[DFT (r2SCAN)] Ba₃Mg₃Zn₈ (Immm): spectral width of the indefinite-permittivity range = 0.00 eV, average interband ε₂ between 800 and 2500 nm = 53
[hybrid DFT (HSE06)] TlHgSbS₃ (P2₁/m): calculated band-gap energy = 1.50 eV
[r²SCAN+U+rVV10] Sr2NiBr6 (P21/c): antiferromagnetic ordering temperature = 3.3 K, mean-field critical temperature = 4.6 K, Curie–Weiss temperature = -4.4 K, magnon bandwidth W = 1.2 meV, speed of the fastest magnons = 0.95 km/s, magnon velocity (minimum) = 0.42 km/s
[DFT (r2SCAN)] Y₂IrSn (P2₁/m): DOS at E_F with SOC = 0.42 per eV per atom
[hybrid DFT (HSE06)] KAc₂AlO₅ (I4/mcm): calculated minimum direct band gap = 5.40 eV, calculated band-gap energy (incl. SOC) = 5.26 eV, calculated minimum vertical band gap in the presence of SOC = 5.26 eV
[DFT (r2SCAN)] Tm3Cu4Ge4 (Immm) (remark: metallic, and in good metals electrons carry most of the heat): B/G ratio = 1.46, longitudinal acoustic velocity = 4.78 km/s, v_t = 2.86 km/s, v_m = 3.16 km/s, Θ_D = 367 K, minimum phonon thermal conductivity = 0.89 W m⁻¹ K⁻¹
[DFT (r2SCAN)] Sc₄Co₃Pt (Pmmm): J_s = 0.10 T, spin polarization of the density of states at the Fermi level = 44 %
[DFT (r2SCAN)] TiMn₂As₄ (C2/m): unsigned quadrupole coupling constant (QCC) of Mn = 21.1 MHz, Mn NQR frequency ν_NQR (highest line) = 6.29 MHz
[DFT (r2SCAN)] Ga₂Al₅ (R-3m): unscreened Drude plasma energy = 12.52 eV, smallest principal Drude plasma energy ħω_p = 12.46 eV, lowest plasmon frequency = 14.91 eV, plasmonic FOM (−Re ε/Im ε) at 633 nm = 8.4, solar absorptance of an opaque sample = 3 %, daylight transmittance of a 10 nm film = 9 %
[r²SCAN shifted to the HSE06 gap] Gd₅Y₃O₁₂ (I2₁2₁2₁): energy at which direct absorption first reaches 1 per micrometre = 5.38 eV, calculated E_onset − E_g = 0.08 eV, energy at which direct absorption first reaches 10 per micrometre = 6.12 eV, direct contribution to the absorption coefficient at 589 nm = 0.00 per μm, theoretical maximum power conversion efficiency of a 0.5 μm thick solar cell from direct absorption = 0.0 %
[r²SCAN+U] Mn₂(HPO₃)F₂ (Pnma): largest magnetic moment from the spin density integrated over an atomic sphere = 4.26 Bohr magnetons, mean spin-splitting energy over the uppermost 1 eV of the occupied bands = 0.005 eV, mean spin-splitting energy over the first 1 eV of the unoccupied bands = 0.010 eV, energy change from the most favourable altermagnetic order to the most favourable competing order = 1.2 meV per magnetic atom
[hybrid DFT (HSE06)] Rh₂BiSb (P2₁/c): calculated band-gap energy = 0.00 eV
[DFT (r2SCAN)] Zr₃Rh₅Si₂ (P4/mbm): ε″ (interband, 3 eV) = 17, ε″ (interband, 5 eV) = 11
[r²SCAN+rVV10] Sm₃Au₃Sb₄ (I-43d): bulk modulus B = 89 GPa
[DFT (r2SCAN)] Ti₁₀NiSnSb₄ (I422): ⟨V_Bader⟩(Ti) = 12.7 Å3, ⟨V_Bader⟩(Ni) = 19.2 Å3, ⟨V_Bader⟩(Sn) = 25.0 Å3, ⟨V_Bader⟩(Sb) = 28.4 Å3
[DFT (r2SCAN)] Ca2MgIr4P3 (P-4m2): electron occupation of the 5d subshell per iridium atom = 8.2, E_F-referenced center of mass of the occupied Ir 5d partial DOS = -3.21 eV, electron occupation of the 3p subshell per phosphorus atom = 3.8, E_F-referenced center of mass of the occupied P 3p partial DOS = -5.15 eV
[hybrid DFT (HSE06)] MnAl₂SeS₃ (P1): calculated minimum direct band gap = 3.76 eV
[DFT (r2SCAN)] SrCaCu (C2/m): bulk modulus B = 22 GPa
[r²SCAN+rVV10] RbSb (P2₁2₁2₁): single-crystal elastic constant C44 = 4.8 GPa, single-crystal elastic constant C55 = 9.7 GPa, single-crystal elastic constant C66 = 2.9 GPa
[r²SCAN+rVV10] C₁₈H₁₇IO₃ (P2₁): ⟨V_Bader⟩(C) = 9.5 Å3, ⟨V_Bader⟩(H) = 6.3 Å3, ⟨V_Bader⟩(O) = 15.6 Å3, ⟨V_Bader⟩(I) = 47.9 Å3
[DFT (r2SCAN)] Ac2BiHO (I-4m2): principal EFG component V_zz at the O site = -0.37 ×10²¹ V/m², quadrupole asymmetry parameter for oxygen = 0.00, unsigned quadrupole coupling constant (QCC) of O = 0.230 MHz, O NQR frequency ν_NQR (highest line) = 0.069 MHz, principal EFG component V_zz at the H site = -0.05 ×10²¹ V/m², quadrupole asymmetry parameter for hydrogen = 0.00
[DFT (r2SCAN)] PmTm3S6 (P21/m): distance between the nearest thulium and sulfur atoms = 2.62 Å, distance between the nearest promethium and sulfur atoms = 2.87 Å
[DFT (r2SCAN)] HfZrCo (Fmmm): mean Bader charge on hafnium atoms = 0.84 e, mean Bader charge on zirconium atoms = 0.97 e, mean Bader charge on cobalt atoms = -1.82 e
[DFT (r2SCAN)] YSc₆Hf₂ (P-6m2): plasma frequency ω_p = 2.34 eV, root-mean-square Fermi velocity = 2.74 ×10⁵ m/s, ρ_0λ product = 25.8 ×10⁻¹⁶ Ω m², minimum plasma frequency = 0.48 eV, maximum plasma frequency = 2.84 eV, ρ_0λ along the best axis = 17.5 ×10⁻¹⁶ Ω m²
[DFT (r2SCAN)] ScMg8Au6 (R-3): real part of the dielectric constant at a wavelength of 633 nm = -2.5, dielectric loss factor ε″ at 633 nm wavelength = 20
[hybrid DFT (HSE06)] FrSr(BH4)3 (P21212): calculated minimum direct band gap = 7.03 eV, calculated band-gap energy (incl. SOC) = 7.01 eV, calculated minimum vertical band gap in the presence of SOC = 7.01 eV
[r²SCAN+rVV10] C₁₆H₁₂BF₄FeNO₂ (P-1): splitting of the top two valence bands = 0.11 eV
[DFT (r2SCAN)] CdH₂P₂O₇ (C2/c): density-of-states mass of conduction electrons = 0.50 m0, N_c at 300 K = 8.8e+18 per cm³, energy separation to the next conduction band = 1.52 eV, effective hole mass = 10 m0, DOS effective mass m*_DOS (holes) = 11 m0, effective density of states in the valence band at 300 K = 9.1e+20 per cm³
[DFT (r2SCAN)] FeCoIr₄ (Cmc2₁): electron occupation of the 3d subshell per iron atom = 6.5, E_F-referenced center of mass of the occupied Fe 3d partial DOS = -3.46 eV, electron occupation of the 3d subshell per cobalt atom = 7.7, E_F-referenced center of mass of the occupied Co 3d partial DOS = -2.56 eV, electron occupation of the 5d subshell per iridium atom = 7.9, E_F-referenced center of mass of the occupied Ir 5d partial DOS = -3.77 eV
[DFT (r2SCAN)] BaY₂PdO₅ (P4/mbm): electron occupation of the 2p subshell per oxygen atom = 5.0, centre of gravity of the occupied O 2p states with respect to the top of the valence band = -2.58 eV
[r²SCAN+rVV10] Tl₂AgI₃ (R-3): splitting of the top two valence bands = 0.01 eV
[hybrid DFT (HSE06)] SrGe3Cl8 (Cm): calculated band-gap energy = 3.25 eV